Calculated properties

2H-MoTe2 (P63/mmc) with Sb on 2.08% of the Te sites (5.4×10²⁰ cm⁻³) (bulk layered crystal, periodic array of neutral dopants, at the undoped r2SCAN+rVV10 lattice, no spin-orbit coupling) was studied in TASK on r2SCAN+rVV10 geometries (remark: not checked against measurements; the sampled k-points may miss some valleys), where its VBM position above E$_{F}$ in the charged, jellium-compensated undoped cell with the same hole count equals 0.131 eV. SiGe (F-43m) with V on 1.56% of the Ge sites (3.7×10²⁰ cm⁻³) (ordered alloy, periodic array of neutral dopants, at the undoped r2SCAN lattice, no spin-orbit coupling) was studied in TASK on r2SCAN geometries (remark: not checked against measurements), where its VBM position above E$_{F}$ in the charged, jellium-compensated undoped cell with the same hole count equals 0.213 eV. Within TASK on r2SCAN geometries, InAlP$_{2}$:Mg (P-4m2, [Mg] = 6.8×10²⁰ cm⁻³, 6.25% of Al sites) (ordered alloy, periodic array of neutral dopants, at the undoped r2SCAN lattice, no spin-orbit coupling) (remark: not checked against measurements) is found to have a VBM position above E$_{F}$ in the charged, jellium-compensated undoped cell with the same hole count of 0.218 eV. Within r2SCAN on r2SCAN+rVV10 geometries, V-substituted 2H-WSe$_{2}$ (P63/mmc, 12.5% of the W sublattice, 2.0×10²¹ dopants/cm³) (bulk layered crystal, periodic array of neutral dopants, at the undoped r2SCAN+rVV10 lattice, no spin-orbit coupling) (remark: not checked against measurements; the sampled k-points may miss some valleys) is found to have a VBM position above E$_{F}$ in the charged, jellium-compensated undoped cell with the same hole count of 0.461 eV. Within HSE06 on r2SCAN+rVV10 geometries, HfS2 (P-3m1) with N on 5.56% of the S sites (1.7×10²¹ cm⁻³) (bulk layered crystal, periodic array of neutral dopants, at the undoped r2SCAN+rVV10 lattice, no spin-orbit coupling) (remark: not checked against measurements) is found to have a VBM position above E$_{F}$ of 0.276 eV and a depth of the Fermi level below the CBM of 2.336 eV. P3̅m1 HfS$_{2}$ with N at 6.2×10²⁰ cm⁻³ on 2.08% of S sites (bulk layered crystal, periodic array of neutral dopants, at the undoped r2SCAN+rVV10 lattice, no spin-orbit coupling) was studied in r2SCAN on r2SCAN+rVV10 geometries (remark: not checked against measurements), where its VBM position above E$_{F}$ equals 0.117 eV and its depth of the Fermi level below the CBM equals 1.596 eV. Within LAK on r2SCAN+rVV10 geometries, γ-InSe:Cd (R3m) with 2% of In replaced by Cd (3.4 × 10^20 cm^-3) (bulk layered crystal, periodic array of neutral dopants, site beside 3 Se and 1 In (in its layer's upper half, along z), at the undoped r2SCAN+rVV10 lattice, site symmetry 3m, no spin-orbit coupling) (remark: not checked against measurements; another form is close in energy, and other methods may prefer it) is found to have a rigid-band E$_{V}$ − E$_{F}$ of the undoped host at the same hole density of 0.237 eV and a DOS at the Fermi level in the rigid-band approximation (undoped host, same hole density) of 2.4e+21 per eV per cm³. Within TASK on r2SCAN geometries, AlSb (space group F-43m) doped with 5.4×10²⁰ cm⁻³ Cd occupying 3.12% of the Al sublattice (periodic array of neutral dopants, at the undoped r2SCAN+rVV10 lattice, no spin-orbit coupling) (remark: not checked against measurements) is found to have a VBM position above E$_{F}$ in the charged, jellium-compensated undoped cell with the same hole count of 0.181 eV. Within TASK on r2SCAN geometries, Mg-substituted GaAlAs$_{2}$ (P-4m2, 12.5% of the Al sublattice, dopant concentration 1.4×10²¹ cm⁻³) (ordered alloy, periodic array of neutral dopants, at the undoped r2SCAN lattice, no spin-orbit coupling) (remark: not checked against measurements) is found to have a rigid-band E$_{V}$ − E$_{F}$ of the undoped host at the same hole density of 0.296 eV and a DOS at the Fermi level in the rigid-band approximation (undoped host, same hole density) of 7.4e+21 per eV per cm³.